gas-phase reaction TiEt4 + H2S → TiEt3(SH) + C2H6 / transition-state theory on ωB97M(2)//PBE0-D3(BJ) (remark: not checked against measurements; the barrier from the reactants' complex may be much higher) / log10 of the rate per molecule in s⁻¹ under 100 Pa of the co-reactant (200 °C) -2.2 / log10 of the rate per molecule in s⁻¹ under 100 Pa of the co-reactant (300 °C) -1.6